[DFT (r2SCAN)] V_O–F complex near the a-La2O3/a-SiO2 interface, in the amorphous La2O3, 1.8 Å away from interface 1 (remark: one site in one model; the glass itself may hold the carrier; includes a wider rearrangement of the stack; involves a charge at which the stack's own anions bond to each other; an unsure charge correction; the same calculation in HSE06 missed its lab check): transition level above valence band of amorphous La2O3 (+3/+1) = 0.69 eV